Calculated properties

According to rev-vdW-DF2 on r2SCAN+rVV10 geometries, the reaction Si-O + HF → Si-F + H-O of one molecule with one Si-O bond in porous low-k organosilicate glass (SiCOH) with two methyl groups per three Si atoms (simulated as Si27C18O45H54) (minimum from a search over such bonds) (remark: barely checked against measurements; the glass is a bond-switching model; probably about 0.2 eV too low, to judge by coupled cluster on molecules) has an E(TS) − E(free molecule) − E(empty glass) of 0.63 eV.
At the RPBE//r2SCAN+rVV10 level, the etch step (*O)SnF3 + HF(g) + H2O(g) → *OH + H2O(g) + SnF4(g) (HF breaking the last Sn-O back bond, with H2O as the proton's relay; once the site has reacted with 2 HF; Sn in place of the reacting Si atom; the site also has a dative bond to *OH) on α-cristobalite SiO2(101) slab terminated by 4.9 single Si–OH groups per nm² of surface (supercell cross-section 1.63 nm²) (remark: r2SCAN+rVV10 missed its lab check on barriers; a barrierless path may exist; a higher saddle may lie on the way; the saddle covers only a later part of the step) shows an E(TS) − E(separated reactants) of 0.19 eV.
According to optB88-vdW//r2SCAN+rVV10, the reaction [CH3O]* + Mo(NtBu)2(NMe2)2 → NMe2* + [CH3O]Mo(NtBu)2(NMe2) (Mo(NtBu)2(NMe2)2 = bis(tert-butylimido)bis(dimethylamido)molybdenum) at a full inhibitor layer of trimethoxy(propyl)silane (bound by Si(nPr)(OMe)3 → SiC5H13O2* + CH3O*; 1.7 per nm²), less one molecule per cell, on bare TiN(100) slab (simulation cell cross-section 1.78 nm²) (remark: not checked against measurements; from a constrained structure, not a true saddle; the constraint may raise the top; the products lie above the transition state) has an apparent barrier (transition state vs. separated reactants) of -0.17 eV.
According to optB88-vdW//r2SCAN+rVV10, the reaction Ru(EtCp)2 → C14H17Ru* + H* (by C-H scission; Ru(EtCp)2 = bis(ethylcyclopentadienyl)ruthenium) at a full inhibitor layer of butanethiol (bound by BuSH → C4H9* + S* + ½ H2; 2.7 per nm²), less one molecule per cell, on clean tungsten (110) surface (simulation cell cross-section 1.48 nm²) (remark: not checked against measurements) has an apparent barrier (transition state vs. separated reactants) of -0.44 eV, an activation energy Ea referenced to the adsorbed state of 1.19 eV and an inhibitor-induced shift in transition-state energy (inhibited minus uninhibited surface, each at its best site) of 2.68 eV.
At the rev-vdW-DF2 on r2SCAN+rVV10 geometries level, the reaction Al-O + H2S → Al-SH + H-O of one molecule with one Al-O bond in Al2O3 (amorphous) (for one 1.77 Å Al–O bond chosen for its low-energy transition state, attacked Al coordinated by 4 O, leaving O by 3 Al, Al–O–Al angles 91° and 138° to that bond) (remark: barely checked against measurements; a learned potential made the glass; other bonds change too; probably about 0.2 eV too low, to judge by coupled cluster on molecules; the search is unsure in glasses with a metal; the attacked bond doesn't fully break) shows an E(TS) − E(free molecule) − E(empty glass) of 0.97 eV and an activation energy relative to the molecule's lowest-energy state next to the bond of 0.35 eV.
According to rev-vdW-DF2//r2SCAN+rVV10, the reaction O-H* + MoO2Cl2 → O-MoO2Cl* + HCl at a full inhibitor layer of butylphosphonic acid (bound by BuPO3H2 + OH* → PC4H10O3* + H2O; 3.3 per nm²) on amorphous HfO2 with 6.7×10¹⁴ OH/cm² (simulation cell cross-section 1.19 nm²) (remark: not checked against measurements; one patch of a glass that a learned potential made) has an apparent barrier (transition state vs. separated reactants) of 0.36 eV, an activation energy Ea referenced to the adsorbed state of 0.87 eV, an inhibitor-induced shift in transition-state energy (inhibited minus uninhibited surface, each at its best site) of 1.16 eV, a reaction energy from the separated reactants to the adsorbed products of 0.21 eV and an overall energy change of reaction from isolated reactants to isolated products of 0.21 eV.
According to optB88-vdW//r2SCAN+rVV10, the reaction [C4H9S]* + Hf(NO3)4 → NO3* + [C4H9S]Hf(NO3)3 at a full inhibitor layer of butanethiol (bound by BuSH → C4H9S* + ½ H2; 5.7 per nm²) on clean ruthenium (0001) surface (simulation cell cross-section 1.57 nm²) (remark: not checked against measurements; from a constrained structure, not a true saddle) has an apparent barrier (transition state vs. separated reactants) of 3.10 eV.
According to optB88-vdW//r2SCAN+rVV10, the reaction Hf(NMe2)4 → C8H23HfN4* + H* (by C-H scission; Hf(NMe2)4 = tetrakis(dimethylamido)hafnium) at a full inhibitor layer of pyridine (bound by pyridine → C5H4N* + H*; 3.8 per nm²) on bare C54-TiSi2(001) (1.57 nm² cell) (remark: not checked against measurements; the slab has a lower form) has an apparent barrier (transition state vs. separated reactants) of 1.47 eV, an activation energy Ea referenced to the adsorbed state of 2.40 eV, an inhibitor-induced shift in transition-state energy (inhibited minus uninhibited surface, each at its best site) of 3.78 eV and a reaction energy from the separated reactants to the adsorbed products of 0.55 eV.
At the r2SCAN+rVV10 level, the reaction MoO2Cl2 → MoO2Cl* + Cl* at a full inhibitor layer of bis(dimethylamino)dimethylsilane (bound by SiMe2(NMe2)2 → SiC6H17N2* + ½ H2; 2.0 per nm²) on clean molybdenum (110) surface (simulation cell cross-section 1.54 nm²) (remark: not checked against measurements; the inhibitors move aside, over an unknown barrier; the top may be a constrained point on the way into the layer) shows an apparent barrier (transition state vs. separated reactants) of -1.38 eV.
At the HSE06-D3(BJ)//r2SCAN+rVV10 level, the reaction N-H* + HfCp2Me2 → N-Hf(C5H5)2Me* + CH4 (HfCp2Me2 = bis(cyclopentadienyl)dimethylhafnium) at a full inhibitor layer of acetylacetone (enol) (bound by Hacac + NH2* → C5H7O2* + NH3; 3.4 per nm²) on amorphous Si3N4 with 4.3 NH2 and 4.3 NH per nm² (1.16 nm² cell) (remark: not checked against measurements; from a constrained structure, not a true saddle; its edge-sharing tetrahedra may be unusually reactive; one patch of a glass that a learned potential made; the slab has a lower form) shows an apparent barrier (transition state vs. separated reactants) of 7.44 eV, an activation energy Ea referenced to the adsorbed state of 8.20 eV and an inhibitor-induced shift in transition-state energy (inhibited minus uninhibited surface, each at its best site) of 7.50 eV.
According to r2SCAN on r2SCAN+rVV10 geometries, the reaction Si-O + H2O → Si-OH + H-O of one molecule with one Si-O bond in Si40O40N18C10H14 model of amorphous SiOCN with 11 at.% hydrogen (one 1.67 Å bond chosen for a low-energy final state, first coordination shell 3 O + 1 C around the attacked Si and 2 Si around the leaving O, whose bond angle is 172°) (remark: barely checked against measurements; the glass is a bond-switching model; probably about 0.2 eV too low, to judge by coupled cluster on molecules) has an E(TS) − E(free molecule) − E(empty glass) of 1.21 eV and an activation energy relative to the molecule's lowest-energy state next to the bond of 1.64 eV.
According to r2SCAN+rVV10, the reaction Hf-O + H2 → Hf-H + H-O of one molecule with one Hf-O bond in HfSiO4 (amorphous) (minimum from a search over such bonds) (remark: barely checked against measurements; a learned potential made the glass; probably about 0.2 eV too low, to judge by coupled cluster on molecules; the search is unsure in glasses with a metal; the attacked bond doesn't fully break) has an E(TS) − E(free molecule) − E(empty glass) of 0.95 eV.
According to rev-vdW-DF2 on r2SCAN+rVV10 geometries, the reaction Si-O + HF → Si-F + H-O of one molecule with one Si-O bond in amorphous Zn2SiO4 (at one 1.63 Å bond picked as typical, with the attacked Si bonded to 4 O, and the leaving O to 1 Si and 2 Zn at angles of 122° and 129° to the bond) (remark: barely checked against measurements; a learned potential made the glass; other bonds change too; probably about 0.2 eV too low, to judge by coupled cluster on molecules; the search is unsure in glasses with a metal; a higher saddle may lie on the way) has an E(TS) − E(free molecule) − E(empty glass) of 1.50 eV.
At the rev-vdW-DF2//r2SCAN+rVV10 level, the reaction O-[C3H9Si]* + Ru(EtCp)2 → O-Ru(EtCp)* + [C3H9Si]EtCp (Ru(EtCp)2 = bis(ethylcyclopentadienyl)ruthenium) at a full inhibitor layer of (dimethylamino)trimethylsilane (bound by SiMe3(NMe2) + H* → SiC3H9* + C2H7N; 2.5 per nm²) on disordered RuO2 layer on Ru(0001), with 3.8 OH per nm² (a model of ruthenium's native oxide) (1.57 nm² cell) (remark: not checked against measurements; from a constrained structure, not a true saddle; its electronic state is in doubt; one patch of a glass that a learned potential made) shows an apparent barrier (transition state vs. separated reactants) of 3.85 eV and an activation energy Ea referenced to the adsorbed state of 4.47 eV.
At the rev-vdW-DF2//r2SCAN+rVV10 level, the reaction O-H* + HfCl4 → O-HfCl3* + HCl at a full inhibitor layer of bis(dimethylamino)dimethylsilane (bound by SiMe2(NMe2)2 + H* → SiC4H12N* + C2H7N; 3.1 per nm²), less one molecule per cell, on amorphous Ta2O5 with 4.7 OH per nm² (1.27 nm² cell) (remark: not checked against measurements; one patch of a glass that a learned potential made; other bonds change too; the slab has a lower form) shows an apparent barrier (transition state vs. separated reactants) of -0.14 eV, an inhibitor-induced shift in transition-state energy (inhibited minus uninhibited surface, each at its best site) of 1.00 eV and an overall energy change of reaction from isolated reactants to isolated products of -0.10 eV.
According to r2SCAN+rVV10, the reaction Ru(tmm)(CO)3 → Ru(CO)3* + tmm* (Ru(tmm)(CO)3 = tricarbonyl(trimethylenemethane)ruthenium) at a full inhibitor layer of 1-hexyne (bound by BuCCH → C6H9* + ½ H2; 6.1 per nm²) on clean copper (111) surface (simulation cell cross-section 1.48 nm²) (remark: not checked against measurements; from a constrained structure, not a true saddle; the inhibitors move aside, over an unknown barrier) has an apparent barrier (transition state vs. separated reactants) of 3.87 eV, an activation energy Ea referenced to the adsorbed state of 4.19 eV and an inhibitor-induced shift in transition-state energy (inhibited minus uninhibited surface, each at its best site) of 4.41 eV.
At the HSE06-D3(BJ)//r2SCAN+rVV10 level, the reaction HfCl4 → HfCl3* + Cl* on La2O3(0001) (hexagonal, hydroxylated, 10.0 OH/nm²) (simulation cell cross-section 1.20 nm²) (remark: r2SCAN+rVV10 missed its lab check on barriers; other bonds change too; the slab has a lower form; the surface has many forms, and lower ones may exist) shows an apparent barrier (transition state vs. separated reactants) of -3.56 eV.
According to optB88-vdW//r2SCAN+rVV10, the reaction Si-H* + Ru(cymene)(chd) → Si-Ru(cymene)(chd·H)* (Ru(cymene)(chd) = (1,3-cyclohexadiene)(p-cymene)ruthenium) on Si(100)-2×1:H, with a single H on every dimer atom (simulation cell cross-section 1.18 nm²) (remark: r2SCAN+rVV10 missed its lab check on barriers; a lower path may exist; the saddle covers only part of the step) has an apparent barrier (transition state vs. separated reactants) of 0.36 eV.
According to r2SCAN+rVV10, the reaction C6H6N* + H2 → aniline + H* at a full inhibitor layer of aniline (bound by aniline + OH* → C6H6N* + H2O; 3.6 per nm²) on wurtzite CoO(0001) with 5.7 bridging OH per nm² (a model of cobalt's native oxide) (1.40 nm² cell) (remark: this method missed its lab check on layers' densities and losses; the reference surface relaxed to a lower form; the surface rearranged as it relaxed) has an apparent barrier (transition state vs. separated reactants) of 0.41 eV, a reaction energy from the separated reactants to the adsorbed products of 0.03 eV, an overall energy change of reaction from isolated reactants to isolated products of 1.06 eV and a product desorption energy of 1.03 eV.
At the PBE0-D3(BJ) on r2SCAN+rVV10 geometries level, the reaction Si-H + HF → Si-F + H2 of one molecule with one Si-H bond in amorphous Si44N62H26 (a model of SiN:H at 20 at.% H concentration) (cleavage of one 1.48 Å bond chosen for a low-lying transition state, the Si under attack having one H neighbor at 1.48 Å and three N at 1.71, 1.76 and 1.79 Å, the leaving H bonded to 1 Si) (remark: barely checked against measurements; the glass is a bond-switching model; other bonds change too; probably about 0.2 eV too low, to judge by coupled cluster on molecules; the highest of 2 saddles; a higher saddle may lie on the way) shows an E(TS) − E(free molecule) − E(empty glass) of 1.08 eV and an activation energy relative to the molecule's lowest-energy state next to the bond of 1.93 eV.
According to r2SCAN+rVV10, the reaction O-H* + Ru(tmm)(CO)3 → O-Ru(CO)3(tmm·H)* (Ru(tmm)(CO)3 = tricarbonyl(trimethylenemethane)ruthenium) at a full inhibitor layer of 3-hexyne (bound by hexyne + H* → C6H11*; 2.7 per nm²) on amorphous MoO3 slab with a surface OH density of 4.1 per nm², modeling the native oxide on molybdenum (simulation cell cross-section 1.46 nm²) (remark: not checked against measurements; a structure isn't fully relaxed; from a constrained structure, not a true saddle; one patch of a glass that a learned potential made) has an apparent barrier (transition state vs. separated reactants) of 1.44 eV, an activation energy Ea referenced to the adsorbed state of 1.98 eV and an inhibitor-induced shift in transition-state energy (inhibited minus uninhibited surface, each at its best site) of 1.39 eV.
At the rev-vdW-DF2//r2SCAN+rVV10 level, the reaction Hf(NMe2)4 → C8H23HfN4* + H* (by C-H scission; Hf(NMe2)4 = tetrakis(dimethylamido)hafnium) at a full inhibitor layer of butanethiol (bound by BuSH → C4H9S* + ½ H2; 6.1 per nm²), less one molecule per cell, on clean cobalt (0001) surface (simulation cell cross-section 1.47 nm²) (remark: not checked against measurements; a surface atom is drawn up, over an unknown barrier; from a constrained structure, not a true saddle) shows an apparent barrier (transition state vs. separated reactants) of 3.23 eV and an activation energy Ea referenced to the adsorbed state of 3.71 eV.
At the rev-vdW-DF2 on r2SCAN+rVV10 geometries level, the reaction Ge-O + H2 → Ge-H + H-O of one molecule with one Ge-O bond in GeO2 (amorphous) (minimum from a search over such bonds) (remark: barely checked against measurements; a learned potential made the glass; probably about 0.2 eV too low, to judge by coupled cluster on molecules; reducing the cations instead may be far more favourable) shows an E(TS) − E(free molecule) − E(empty glass) of 1.26 eV.
At the rev-vdW-DF2 on r2SCAN+rVV10 geometries level, the reaction Si-N + HCl → Si-Cl + H-N of one molecule with one Si-N bond in amorphous SiCN:H dielectric whose H atomic fraction is 39% (represented by Si36N22C28H54) (one representative 1.77 Å bond, attacked Si coordinated by 1 N and 3 C, leaving N by 3 Si at 113° and 119° to that bond) (remark: barely checked against measurements; the glass is a bond-switching model; probably about 0.2 eV too low, to judge by coupled cluster on molecules; the highest of 2 saddles) shows an E(TS) − E(free molecule) − E(empty glass) of 0.98 eV and an activation energy relative to the molecule's lowest-energy state next to the bond of 1.38 eV.
According to rev-vdW-DF2 on r2SCAN+rVV10 geometries, the reaction Si-OH + NH3 → Si-NH2 + H2O of one molecule with one Si-OH bond in OH-containing amorphous SiO2 (OH/Si molar ratio 1/6, cell composition Si36O75H6) (local geometry of one 1.61 Å bond selected for an energetically low transition state: target Si linked to 4 O, outgoing O to 1 H and 1 Si at 125° relative to the reacting bond) (remark: barely checked against measurements; the glass is a bond-switching model; probably about 0.2 eV too low, to judge by coupled cluster on molecules) has an E(TS) − E(free molecule) − E(empty glass) of 0.83 eV.
At the rev-vdW-DF2 on r2SCAN+rVV10 geometries level, the reaction P=O + NH3 → P(NH2)-OH of one molecule with one P=O bond in borophosphosilicate glass with a 3:2:14 molar ratio of boron to phosphorus to silicon (model composition Si28B6P4O75) (one typical site, bond length 1.45 Å, first shell of attacked P: O at 1.45, 1.57, 1.57, 1.60 Å, first shell of double-bonded O: 1 P) (remark: barely checked against measurements; the glass is a bond-switching model; probably about 0.2 eV too low, to judge by coupled cluster on molecules) shows an E(TS) − E(free molecule) − E(empty glass) of 1.42 eV.
According to rev-vdW-DF2 on r2SCAN+rVV10 geometries, the reaction Si-O + NH3 → Si-NH2 + H-O of one molecule with one Si-O bond in FSG (SiOF) with 7 at.% F (modeled as Si36F8O68) (cleavage of one 1.61 Å bond selected for a low-lying TS, attacked Si coordinated to 1 F and 3 O, departing O to 2 Si, bond angle 135° at that O) (remark: barely checked against measurements; the glass is a bond-switching model; probably about 0.2 eV too low, to judge by coupled cluster on molecules) has an E(TS) − E(free molecule) − E(empty glass) of 0.62 eV.